Calculated properties

Within v2-sregTM, a 2D sheet of ZnPbSeTe (2L, θ = 180°, Se-over-hollow registry) (remark: doubtful) is found to have an ionisation energy of 5.4 eV.